Calculated properties

formula; case; method; remark; E_VBM − E_vac for the upper half of the slab [eV]; CBM of the slab's upper half vs. vacuum [eV]
initially bare monoclinic ZrO2(-111), after replacing 5.3 O per nm² by S; 1.33 nm² cell; HSE06//r2SCAN+rVV10; -; -7.06; -3.87
initially bare Si0.5Ge0.5(100), with buckled dimers (p(2×2)), after adsorbing 1.6 HF per nm²; surface unit cell of 1.23 nm²; r2SCAN+rVV10; "one random arrangement of the alloy; this method missed its lab check on level shifts"; -5.54; -5.00
rearranged configuration of a-Si3N4 with surface NH2 and NH after HF adsorption at 5.2 molecules/nm²; surface unit cell of 1.16 nm²; HSE06//r2SCAN+rVV10; "a rebuilt layer, which a real surface needn't reach; one patch of a glass that a learned potential made"; -6.31; -0.88
rearranged model of amorphous InGaZnO4 with OH termination in which fluorine replaces 1.7 OH groups per square nanometer; surface unit cell of 1.16 nm²; r2SCAN+rVV10; one patch of a glass that a learned potential made; -7.11; -4.75